First-principles data

| Compound | Case | Theory | Remark | Result |
|---|---|---|---|---|
| Si(111) terminated with one Cl per outermost Si atom | etch step (*Si)3SiCl + H2O(g) + H2O(g) → (*Si)3Si(OH) + HCl(g) + H2O(g) (H2O replacing Cl, with a second H2O as the proton's relay), 1.15 nm² cell | transition-state theory on ωB97M-V//r2SCAN+rVV10 | r2SCAN+rVV10 missed its lab check on barriers | log10 of the surface reaction rate constant in s⁻¹ at 25 °C, from the adsorbed state -4.5; log10 of the surface reaction rate constant in s⁻¹ at 250 °C, from the adsorbed state 1.7; log10 of the surface reaction rate constant in s⁻¹ at 600 °C, from the adsorbed state 4.9 |
| β-Si3N4(0001) surface with 6.0 NH2/nm² and 6.0 NH/nm² | reaction N-H* + Hf(NEt2)4 → N-Hf(NEt2)3* + HNEt2 (first ligand exchange), 1.50 nm² cell | transition-state theory on HSE06-D3(BJ)//r2SCAN+rVV10 | r2SCAN+rVV10 missed its lab check on barriers | log10 of the surface reaction rate constant in s⁻¹, starting from the adsorbed state, at 100 °C -2.2; log10 of the surface reaction rate constant in s⁻¹, starting from the adsorbed state, at 200 °C 0.9; log10 of the surface reaction rate constant in s⁻¹, starting from the adsorbed state, at 300 °C 2.9; log10 of the surface reaction rate constant in s⁻¹, starting from the adsorbed state, at 400 °C 4.4 |
| a-SiO2 (4.1 Si-CH3/nm²) | etch step (*O)2Si(CH3)2 + HF(g) + H2O(g) → (*O)SiF(CH3)2 + *OH + H2O(g) (HF breaking the Si-O back bond, with H2O as the proton's relay), at the Si that starts bonded to O at 1.64, O at 1.65, C at 1.84 and C at 1.85 Å, whose 1.65 Å bond breaks, 1.45 nm² cell | transition-state theory on r2SCAN+rVV10 | this method missed its lab check on barriers; a lower adsorbed state, with the proton already passed, may exist; may include the release of crowding strain; one patch of a glass that a learned potential made; one site of one small amorphous model | log10 k (k in s⁻¹, reaction from the adsorbed state, 25 °C) -9.2; log10 k (k in s⁻¹, reaction from the adsorbed state, 250 °C) -0.7; log10 k (k in s⁻¹, reaction from the adsorbed state, 600 °C) 3.7 |
| hydroxylated alpha-Al2O3 (0001) surface with 15.3 bridging OH groups per square nanometre | reaction O-H* + BCl3 → O-BCl2* + HCl (first ligand exchange), 1.37 nm² cell | transition-state theory on ωB97M-V//r2SCAN+rVV10 | r2SCAN+rVV10 missed its lab check on barriers; the products lie above the transition state | log10 of the surface reaction rate constant in s⁻¹, starting from the adsorbed state, at 100 °C 8.3; log10 of the surface reaction rate constant in s⁻¹, starting from the adsorbed state, at 200 °C 9.2; log10 of the surface reaction rate constant in s⁻¹, starting from the adsorbed state, at 300 °C 9.9; log10 of the surface reaction rate constant in s⁻¹, starting from the adsorbed state, at 400 °C 10.3 |
| 2×1-reconstructed Si0.5Ge0.5(100) surface, one H per dimer atom | etch step (*Ge)2(*SiH)GeH + H2O(g) + H2O(g) → (*Ge)2(*SiH)Ge(OH) + H2(g) + H2O(g) (H2O replacing H, with a second H2O as the proton's relay), 1.22 nm² cell | transition-state theory on rev-vdW-DF2//r2SCAN+rVV10 | r2SCAN+rVV10 missed its lab check on barriers; one random arrangement of the alloy | log10 of the surface reaction rate constant in s⁻¹ at 25 °C, from the adsorbed state -12.7; log10 of the surface reaction rate constant in s⁻¹ at 250 °C, from the adsorbed state -2.9; log10 of the surface reaction rate constant in s⁻¹ at 600 °C, from the adsorbed state 2.3 |
| otherwise hydrogen-covered (0001) face of 4H-SiC with bilayer steps | reaction C2H5* → H* + C2H4(g) (β-hydride elimination; the group's β H atom goes to the C atom that bore the alkyl) at two neighbouring atoms of a step's edge (C-C2H5 and C-H), 2.62 nm² cell | transition-state theory on rev-vdW-DF2//r2SCAN+rVV10 | not checked against measurements; a lower path may exist | common logarithm of the reaction rate constant over the barrier (s⁻¹) at T = 1100 °C 2.9; common logarithm of the reaction rate constant over the barrier (s⁻¹) at T = 1350 °C 4.7; common logarithm of the reaction rate constant over the barrier (s⁻¹) at T = 1600 °C 6.1 |
| otherwise clean Si0.25Ge0.75(001)-2×1, strained to the lattice of Si (−3.0%) | reaction Cl* + H* → HCl(g) (recombinative desorption) at neighbouring atoms of two dimers in one row (Si-Cl and Si-H), 2.36 nm² cell | transition-state theory on HSE06-D3(BJ)//r2SCAN+rVV10 | r2SCAN+rVV10 missed its lab check on barriers; a state with two lone dangling bonds may have a lower, spin-polarized form; one random arrangement of the alloy; the products lie above the transition state; the saddle may be that of another motion | common logarithm of the reaction rate constant over the barrier (s⁻¹) at T = 300 °C -4.9; common logarithm of the reaction rate constant over the barrier (s⁻¹) at T = 400 °C -2.0; common logarithm of the reaction rate constant over the barrier (s⁻¹) at T = 500 °C 0.1 |
| otherwise adsorbate-free Ge(001)-2×1 at −1.5% in-plane strain | reaction Cl* + H* → HCl(g) (recombinative desorption) at neighbouring atoms of two dimers in one row (Ge-Cl and Ge-H), 2.48 nm² cell | transition-state theory on HSE06-D3(BJ)//r2SCAN+rVV10 | r2SCAN+rVV10 missed its lab check on barriers; the products lie above the transition state | common logarithm of the reaction rate constant over the barrier (s⁻¹) at T = 300 °C 1.6; common logarithm of the reaction rate constant over the barrier (s⁻¹) at T = 400 °C 3.2; common logarithm of the reaction rate constant over the barrier (s⁻¹) at T = 500 °C 4.5 |